First-principles data

When the (101) surface of Mn2FeB2 (P4/mbm) (9.0 Å film) is calculated with BEEF-vdW, the calculated electronic band gap is 0.00 eV. We ran DFT (PBEsol) on Hf1 Ir2 Zn1 (Fm-3m) and found that its calculated electronic band gap is 0.00 eV. In the lab, Al2Se3 (defect wurtzite, P63mc) shows a band gap of 3.1 eV (300 K). When Al2Se3 (aluminium selenide) (I4_1md) is calculated with HSE06 hybrid DFT, the calculated electronic band gap is 3.56 eV. We ran HSE06 hybrid DFT on Al1 C2 Cr4 In1 (P-6m2) and found that its calculated electronic band gap is 0.00 eV.